DFT results

Crystal, System, Functional, Remark, Result
amorphous In-Ga-Zn-O (In:Ga:Zn = 3:1:2), "O atom (neighbours Zn at 1.99 Å (which has 4 O), In at 2.14 Å (5 O), In at 2.30 Å (5 O), In at 2.39 Å (4 O); 2.97 Å from the defect) at an O vacancy (charge 0; the missing O was bonded to 3 In and 1 Zn; nearest metals Zn at 1.5 Å, In at 2.0 Å, In at 2.4 Å, In at 2.7 Å and In at 3.4 Å), 1 eV broadening, energies calibrated against the measured ZnO peak", r2SCAN with half a core hole, such values missed their lab check; a learned potential made the glass; includes a lasting rearrangement of the glass, leading-edge position of the O K-edge XAS at σ_abs = 0.25 Mb 530.61 eV; absorption-weighted mean photon energy ⟨E⟩ at the O K edge from 528 to 548 eV 538.15 eV; location of the 1st of 2 maxima in the O K-edge absorption cross-section 534.5 eV; hν at the 2nd of 2 O K-edge absorption maxima 537.1 eV
wurtzite GaN with 8.33% Ca and 8.33% Hf on the cation sublattice, "fully relaxed, single Ga40Ca4Hf4N48 SQS", r²SCAN, not checked against measurements, cell parameter a 3.270 Å; unit-cell edge c 5.236 Å